According to GAM, the cobalt bismuth oxide CoBiO in R-3m, no. 166 has a N(E) within ~0.2 eV of E_F of 0.779 states/eV per atom and a maximum atom-resolved spin moment of 2.430 μ_B.
At the r²SCAN level, the scandium aluminum silicide ScAlSi2 in P-3m1, no. 164 (with the lattice vectors of YAlSi2) shows a N(E) within ~0.2 eV of E_F of 0.285 states/eV per atom, a G_H of 30.67 GPa, a Young's modulus (Voigt–Reuss–Hill average) of 77.95 GPa, an elastic constant C11 of 123.0 GPa, an elastic constant C12 of 57.94 GPa and an elastic constant C13 of 23.13 GPa.
According to GGA-PBEsol, RuCoNiCu2Al5 in Amm2, no. 38 has a N(E) within ~0.2 eV of E_F of 0.324 states/eV per atom, a maximum atom-resolved spin moment of 0.129 μ_B and a spin polarisation near the Fermi level of 1.70 %.
At the HSE level, the tin germanide Sn3Ge in I-42d, no. 122 shows a N(E) within ~0.2 eV of E_F of 0.420 states/eV per atom.